Simulation summary

Task: estimate the r²SCAN result for CaRh2Sn2 (space group P4/nmm, no. 129).
Answer: per-atom electron population of the occupied Rh(4d) states 8.6, occupied Rh 4d band centre relative to E_F -2.46 eV, per-atom electron population of the occupied Sn(5s) states 1.4, occupied Sn 5s band centre relative to E_F -7.93 eV, per-atom electron population of the occupied Sn(5p) states 2.8 and occupied Sn 5p band centre relative to E_F -3.22 eV

Q: What does r²SCAN give for CuAu5Al4 (space group Immm, no. 71)?
A: The per-atom electron population of the occupied Cu(3d) states is 9.8, the occupied Cu 3d band centre relative to E_F is -3.40 eV, the per-atom electron population of the occupied Au(5d) states is 9.6, the occupied Au 5d band centre relative to E_F is -5.49 eV, the per-atom electron population of the occupied Al(3p) states is 2.4 and the occupied Al 3p band centre relative to E_F is -4.20 eV.

Task: estimate the r²SCAN result for Nb4InGaB2 (space group P-6m2).
Answer: per-atom electron population of the occupied Ga(4s) states 1.2, occupied Ga 4s band centre relative to E_F -6.00 eV, per-atom electron population of the occupied Ga(4p) states 2.1, occupied Ga 4p band centre relative to E_F -2.43 eV, per-atom electron population of the occupied B(2p) states 2.4 and occupied B 2p band centre relative to E_F -2.92 eV

Task: estimate the r²SCAN result for Hf2Pt (space group I4/mmm, no. 139).
Answer: per-atom electron population of the occupied Hf(5d) states 3.0, occupied Hf 5d band centre relative to E_F -2.15 eV, per-atom electron population of the occupied Pt(5d) states 8.9 and occupied Pt 5d band centre relative to E_F -4.13 eV

Task: estimate the r²SCAN result for FeNi12Ga3 (space group P4/mmm, no. 123).
Answer: per-atom electron population of the occupied Fe(3d) states 6.6, occupied Fe 3d band centre relative to E_F -3.65 eV, per-atom electron population of the occupied Ni(3d) states 8.8, occupied Ni 3d band centre relative to E_F -2.10 eV, per-atom electron population of the occupied Ga(4s) states 1.3 and occupied Ga 4s band centre relative to E_F -7.49 eV

Q: What does r²SCAN give for Tl3ThF7 (space group Cm, no. 8)?
A: The per-atom electron population of the occupied Th(5f) states is 0.6, the occupied Th 5f band center relative to the valence band maximum is -2.50 eV, the per-atom electron population of the occupied F(2p) states is 5.5 and the occupied F 2p band center relative to the valence band maximum is -2.51 eV.

Q: What does r²SCAN give for Hf2ZrNi2Pd2As4 (space group Pm, no. 6)?
A: The per-atom electron population of the occupied Pd(4d) states is 9.2, the occupied Pd 4d band centre relative to E_F is -3.74 eV, the per-atom electron population of the occupied As(4s) states is 1.5, the occupied As 4s band centre relative to E_F is -12.27 eV, the per-atom electron population of the occupied As(4p) states is 3.8 and the occupied As 4p band centre relative to E_F is -4.39 eV.

Q: What does r²SCAN give for Hf5Co2In4 (space group Pbam, no. 55)?
A: The per-atom electron population of the occupied Hf(5d) states is 3.1, the occupied Hf 5d band centre relative to E_F is -2.28 eV, the per-atom electron population of the occupied Co(3d) states is 7.8, the occupied Co 3d band centre relative to E_F is -2.34 eV, the per-atom electron population of the occupied In(5s) states is 1.0 and the occupied In 5s band centre relative to E_F is -6.61 eV.